Computed values

[r2SCAN+SOC] AgInPdPt in Pmmm, No. 47: N(E) within ~0.2 eV of EF = 0.216 states/eV per atom
[WC] Ga5Sn in Cmmm: N(E) within ~0.2 eV of EF = 0.429 states/eV per atom
[HSE06] Co3RuY2 in R-3m, No. 166: N(E) within ~0.2 eV of EF = 0.377 states/eV per atom, spin polarization P close to the Fermi level = -4.83 %, C11 = 26.58 GPa, C12 = 206.5 GPa, C13 = 75.64 GPa, C33 = 167.4 GPa
[GGA-PBEsol] TaV3Si2C2 in P3m1: N(E) within ~0.2 eV of EF = 0.519 states/eV per atom, G_VRH = 117.1 GPa, Hill-averaged Young's modulus = 298.3 GPa, C11 = 322.5 GPa, C12 = 144.4 GPa, C13 = 178.7 GPa
[BLYP] Zr2Nb2Cu in I4/mmm: N(E) within ~0.2 eV of EF = 1.174 states/eV per atom
[GGA-PBEsol] Y2SiS in P4/mmm: N(E) within ~0.2 eV of EF = 0.204 states/eV per atom, average vF = 5.735 10⁵ m/s, G_VRH = 51.82 GPa, Hill-averaged Young's modulus = 128.9 GPa, C11 = 140.0 GPa, C12 = 85.87 GPa
[vdW-DF2] ZrMo2N in P4/nmm: N(E) within ~0.2 eV of EF = 0.554 states/eV per atom
[LAK] NiO2Pd in R-3m, No. 166: N(E) within ~0.2 eV of EF = 0.605 states/eV per atom, average vF = 2.927 10⁵ m/s
[GGA-PBEsol] Al5IrNi2Ru2 in P4mm, No. 99: N(E) within ~0.2 eV of EF = 0.429 states/eV per atom, G_VRH = 108.0 GPa, Hill-averaged Young's modulus = 275.4 GPa, C11 = 306.1 GPa, C12 = 159.5 GPa, C13 = 139.2 GPa
[LDA] MoNbSe3Te in P3m1, No. 156: N(E) within ~0.2 eV of EF = 0.516 states/eV per atom
[r²SCAN] Y2ZnIn in Fm-3m, +1% biaxial strain in the (110) plane: N(E) within ~0.2 eV of EF = 0.644 states/eV per atom, average vF = 3.801 10⁵ m/s, strain energy per atom = 2.064 meV atom⁻¹, mean biaxial stress (tension positive) = 1.326 GPa
[r²SCAN] Cu2Pt3 in R-3m, No. 166, at 16 GPa (remark: doubtful: the average over energy may be far from the value at the Fermi level itself, and can even change the other way): N(E) within ~0.2 eV of EF = 0.721 states/eV per atom